An O atom (neighbours Zn at 1.87 Å (which has 4 O), In at 2.05 Å (4 O), In at 2.10 Å (3 O); 2.97 Å from the defect) at an O vacancy holding one H (charge 0; as H on metal; the missing O was bonded to 1 In, 1 Ga and 2 Zn; nearest metals Ga at 1.9 Å, Zn at 2.0 Å, In at 2.2 Å, Zn at 2.7 Å and Ga at 3.5 Å) in amorphous InGaZnO4 of low density (5.53 g/cm³) was studied in LAK on r2SCAN geometries (remark: not checked against measurements; a learned potential made the glass; it may ionize in a larger cell; this form is never the stable one in HSE06), where its ¹⁷O a_iso equals -59.1 MHz, its smallest-magnitude principal value of the ¹⁷O hyperfine tensor equals -49.5 MHz, its intermediate-magnitude principal component of the oxygen-17 hyperfine interaction equals -50.2 MHz and its principal ¹⁷O hyperfine coupling constant of largest magnitude equals -77.4 MHz.